First-principles data

According to optB88-vdW//rev-vdW-DF2, surface-bound NO on the Ni-terminated (100) plane of delta-phase Ni2Si (unit-cell axes b < a < c) (1.05 nm² surface supercell) (remark: not checked against measurements; the surface itself rearranges) has a mean adsorption energy per adsorbate (negative if bound) (11.5 per nm²) of -1.53 eV and a mean adsorption energy per adsorbate (negative if bound) (13.4 per nm²) of -1.43 eV. At the ωB97M-V/SMD//B3LYP-D4 level, aqueous HO2⁻ oxidation of the Ge–Si bond in SiGe below its native oxide (modeled by the cluster Ge(OSiH3)(SiH3)2-SiH3) (stepwise oxidation mechanism, 3 additional explicit waters, etchant concentration 1 mol/L) (remark: this method missed its lab check; ωB97M-V's barriers for Ge and SiGe are far above those from measured etch rates) shows a Gibbs energy barrier at 25 °C (largest rise from the reactants or any minimum reached first) of 23.7 kJ/mol, a log10 of the Eyring rate per bond in s⁻¹ (25 °C, 1 mol/L of etchant) of 8.6 and a log10 of the second-order Eyring rate constant per bond in L mol⁻¹ s⁻¹ (25 °C, dilute limit) of 9.2. According to rev-vdW-DF2, the reaction MoO2Cl2* + AlH3* → AlH3Cl* + MoO2Cl* on Mo(110) (remark: this method missed its lab check; only an estimate, as no saddle converged) has an activation barrier from the separately adsorbed reactants of 1.51 eV. According to RPBE//r2SCAN+rVV10, the reaction Si2H6(g) → Si2H5* + H* (dissociative adsorption) at the two atoms of the upper terrace's last dimer (bare Si and bare Si) on otherwise H-covered Si(001)-(2×1) with SB steps (rebonded) (surface cell area 4.73 nm²) (remark: not checked against measurements; a bare dimer is flat rather than buckled in some state) has an adsorption energy before reaction (negative if bound) of 0.31 eV and a reaction energy (from the separated reactants to the product) of -1.67 eV. According to HISS, fluorine substituting for oxygen in amorphous InGaZnO4 with a low density of 5.24 g/cm³ (site: O, original bonds: O–Ga 1.86 Å, O–Ga 1.88 Å, O–Zn 2.04 Å) (remark: a learned potential made the glass; not checked against measurements; one site in one model) has a reaction energy of filling the O vacancy (negative if favourable) (from ½F2, charge 0 when empty and +1 when filled, Fermi level at the conduction band minimum) of -4.72 eV and a reaction energy of filling the O vacancy (negative if favourable) (from ½F2, charge +2 when empty and +1 when filled, Fermi level at the conduction band minimum) of -4.93 eV. According to ωB97M-V//ωB97X-D3(BJ), gaseous VI4 (name: vanadium tetraiodide) has a V 3d share of the orbital emptied by vertical ionization of 70 %, a I 5p share of the orbital emptied by vertical ionization of 28 % and a root-mean-square radius of the orbital emptied by vertical ionization of 1.6 Å. According to rev-vdW-DF2//r2SCAN+rVV10, the reaction H* + H* → H2(g) (recombinative desorption) at neighbouring atoms of two dimers in one row (Ge-H and Ge-H) on hydrogen-covered germanium (001)-2×1 surface with its in-plane lattice parameter changed by −3.0% (surface cell area 2.41 nm²) (remark: not checked against measurements; its electronic state is in doubt) has a reaction energy (to the adsorbed products, before desorption) of 1.30 eV and a desorption energy of the gaseous product of -0.13 eV. According to RPBE, Cu(100) with Pd in a quarter of its top layer (remark: the added element's arrangement is assumed) has a work function of 4.49 eV.